First-principles data

| crystal | space group | system | theory | remark | result |
|---|---|---|---|---|---|
| gas-phase reaction GeMe3(NiPr2) → GeMe3(NHiPr) + propene | - | - | transition-state theory on PBE0-D3(BJ) | not checked against measurements | log10 of the high-pressure-limit unimolecular rate constant k∞ in s⁻¹ at 200 °C -15.5; log10 of the high-pressure-limit unimolecular rate constant k∞ in s⁻¹ at 300 °C -10.5; log10 of the high-pressure-limit unimolecular rate constant k∞ in s⁻¹ at 400 °C -6.9 |
| MgO | Fm-3m | N on O's site next to a vacancy of O, charge -1 | r2SCAN | such values missed their lab check, which had only other elements; the frozen core may make Mg's shifts 10 to 20% too large | initial-state Mg 2p core-level shift (CLS) in binding energy vs. pristine bulk, mean over 2 atoms 1.5 Å from the defect centre -0.91 eV; initial-state Mg 2p core-level shift (CLS) in binding energy vs. pristine bulk, mean over 2 atoms 2.5 Å from the defect centre -0.88 eV; initial-state Mg 2p core-level shift (CLS) in binding energy vs. pristine bulk, mean over 2 atoms 2.6 Å from the defect centre -0.33 eV; initial-state Mg 2p core-level binding energy shift relative to the pristine crystal, averaged over 2 atoms at 3.3 Å from the defect center (lower value of 2 inequivalent site types at that distance) -0.85 eV; average initial-state Mg 2p core-level shift (CLS, binding-energy scale) from pristine bulk for 2 atoms in the shell 3.3 Å from the defect center, higher in value of the shell's 2 environments -0.34 eV |
| BCl adsorbed on Ni(111) | - | - | rev-vdW-DF2 | this method missed its lab check | E_f [BH3(g)/HCl(g)/H2(g) reference] -2.45 eV |
| low-density a-InGaZnO4 (ρ = 5.24 g/cm³) | - | O atom (bonded to 1 In, 1 Ga and 1 Zn; 3.37 Å from the defect) at an O vacancy (charge +2; the missing O was bonded to 2 Ga and 1 Zn; nearest metals Zn at 1.7 Å, Ga at 2.6 Å, Ga at 2.8 Å, Ga at 3.6 Å and Ga at 3.7 Å) | r2SCAN | such values missed their lab check; a learned potential made the glass; includes a lasting rearrangement of the glass | ¹⁷O C_Q 5.03 MHz; asymmetry parameter of the nuclear quadrupole interaction 0.29 |
| amorphous HfO2 surface at a coverage of 6.7 OH per nm² | - | N atom (bonded to 2 C and Sn, and to Hf of the surface) of intact adsorbed Sn(NMe2)4, coverage 0.84 × 10¹⁴ cm⁻² | PBEsol ΔSCF on r2SCAN+rVV10 geometries | its lab check passed, but had no case like this; one small patch, and a learned potential made the glass; at best metastable, as a reacted form is lower; a bond of the surface opens | N 1s XPS binding energy referred to the vacuum level of the surface before adsorption and calibrated to a single measured peak 403.34 eV |
| (10-10) 180° domain wall in wurtzite LiI | - | IDB* boundary on {10-10}, -3% equibiaxial strain ⊥ c | LDA on r2SCAN+rVV10 geometries | not checked against measurements | σDW 38.1 mJ/m²; energy barrier for domain-wall motion by one step, per unit area 96.7 mJ/m² |
| amorphous SiO2 with 1.4 free OH per nm² | - | ligand transfer O* + SO2Cl2 → O-SO2Cl* + Cl*, which hands Cl to a top Si atom (originally bonded to 4 O), 1.45 nm² cell | HSE06-D3(BJ)//r2SCAN+rVV10 | not checked against measurements; one patch of a glass that a learned potential made; the site is in a strained three-membered ring; the surface is metastable, as it has a lower form | activation barrier relative to the adsorbed state 2.42 eV; transition-state energy relative to the separated reactants 1.71 eV; activation energy of the reverse reaction 3.38 eV; effective activation energy Ea,eff (largest uphill climb from any state to a later one) 2.42 eV |
| interstitial F in amorphous In-Ga oxide (In:Ga = 3:1) | - | at a site where it rests at charge -1 as a fluoride ion, with F bonded to Ga at 2.05 Å, Ga at 2.07 Å, In at 2.19 Å, Fermi level at the conduction band minimum, against ½F2 | HSE06 | a learned potential made the glass; not checked against measurements; one site in one model | E_f (q = -1) -2.39 eV |
| all-(111) fcc Ir/rock-salt TiN/fcc Ir junction with 7 atomic planes of Ti-terminated TiN | - | bottom-to-top order, 16:13:16 commensurate interface supercell (surface cells per layer), max. strain 0.5%, layer-to-layer twist of close-packed rows 14°, then 14°, top electrode twinned with respect to the bottom one | PBEsol | the same calculation in r2SCAN missed its lab check; an idealized interface | adhesion strength as work of adhesion, TiN to overlying Ir 5.88 J/m2 |
| amorphous SiO2 with one OH group to six Si (modelled as Si36O75H6) | - | reaction Si-O + HCl → Si-Cl + H-O of one molecule with one Si-O bond, at one 1.61 Å bond picked for a low transition state, with the attacked Si bonded to 4 O, and the leaving O to 2 Si at an angle of 140° to the bond, with the molecule beside it, before it reacts | r2SCAN+rVV10 | the glass is a bond-switching model | separation between the Si under attack and the departing O 1.61 angstrom; d(Si–Cl) between the attacked atom and the Cl from the molecule 3.65 angstrom; d(Cl_molecule–H_transferred) 1.29 angstrom; leaving O–transferred H separation 4.23 angstrom |
| adsorbed cyclo[C(CH2CH3)(SiH3)CHCHCHCH] on the Si-terminated IrSi(011) surface (axes b < a < c) | - | - | optB88-vdW//rev-vdW-DF2 | the same calculation in rev-vdW-DF2 missed its lab check | adsorption energy (negative values indicate binding) -1.67 eV; E_f [CH4(g)/SiH4(g)/H2(g) reference] 5.51 eV |
| beta-carborundum | - | Sc atom occupying a C lattice site (ScC) | HSE06 | - | minimum Sc–Si interatomic distance in charge state +4 2.36 angstrom; Δr(Sc) from the lattice site, q = +4 1.10 angstrom; minimum Sc–Si interatomic distance in charge state +3 2.34 angstrom; Δr(Sc) from the lattice site, q = +3 1.10 angstrom; minimum Sc–C interatomic distance in charge state +2 2.15 angstrom; Δr(Sc) from the lattice site, q = +2 1.32 angstrom |
| perovskite SrTiO3 with 3 Ba for Sr in 4 formula units | - | lowest arrangement found, (001) film clamped to the lattice of SrRuO3, space group P4mm, pseudocubic axes a ≤ b, single domain at 0 K and fixed strain | LDA | the same calculation in r2SCAN+rVV10 missed its lab check; for one orientation of the dopants; the cell is polar, so this may be a frozen ferroelectric's response; omits the quantum motion that keeps real SrTiO3 non-polar | out-of-plane εr between E = −1 and +1 MV/cm 37.3; induced out-of-plane polarisation at a field of 1 MV/cm, in the stiffer sense 2.98 μC/cm2; capacitive energy density at 1 MV/cm (E ⊥ film plane, stiffer bias direction) 1.45 J/cm³ |
| Cu_3 cluster on graphene | - | most favorable adsorption geometry found, cluster unreacted with the surface | PBEsol | the same calculation in r2SCAN+rVV10 missed its lab check | average adatom–adatom binding energy per atom of the cluster, isolated-adatom reference (positive = attractive) 1.33 eV; E_(N−1) + E1 − EN (adsorbed clusters and isolated adatom) 1.73 eV; ΔE per atom relative to bulk metal 2.20 eV; cluster binding energy per atom with respect to atoms in vacuum (> 0 if bound) 1.88 eV |
| clean TiN(100) surface | - | reaction BuNH2 → C4H10N* + H* (by C-H scission, on the surface's metal atoms; BuNH2 = butylamine), simulation cell cross-section 1.16 nm² | rev-vdW-DF2//r2SCAN+rVV10 | not checked against measurements | reaction energy with the products still adsorbed, referenced to the separated reactants -0.33 eV |
| H elimination from cyclo[CH(SiH3)CHCHCHCH]* to give cyclo[CH(SiH2)CHCHCHCH]* + H* on the Si-terminated (011) face of RhSi in the MnP structure (b < a < c) | - | - | r2SCAN+rVV10//rev-vdW-DF2 | not checked against measurements; a pose with a barely broken bond is lower | energy change of the surface reaction, each species adsorbed on its own -1.11 eV |